Task: estimate the HSE06 result for interstitial H near the interface of SiO2 on the polar faces of 4H-SiC (model 3) (3.1 Å into the amorphous SiO2 from interface 1, the Si face, (0001), of 4H-SiC against SiO2, bonded to 1 O at charge +1, bonded to 1 Si at charge -1) (remark: one site in one model; its depth differs with its charge).
Answer: net spin magnetic moment in charge state +1 0.00 Bohr magnetons, nearest-neighbor distance of the H atom, to O, charge state +1 0.975 angstrom and q<sub>IAO</sub>(H), charge state +1 0.43 e